Calculated properties

Within N12, monoclinic Ba5Bi2O2 (010) in C2/m (5.5 Å thick film) is found to have a CBM depth below vacuum of 1.74 eV.

orthorhombic lanthanum yttrium oxide (100) in Pnma (9.1 Å thick film) was studied in DFT-PBEsol, where its CBM depth below vacuum equals 2.08 eV.

Within DFT-HSE06, rhombohedral PbSnTe2 (11-20) in R3m (4.4 Å thick film) is found to have a CBM depth below vacuum of 3.81 eV.

A two-dimensional crystal of ordered W0.75Mo0.25STe was studied in BEEF-vdW, where its CBM depth below vacuum equals 4.04 eV.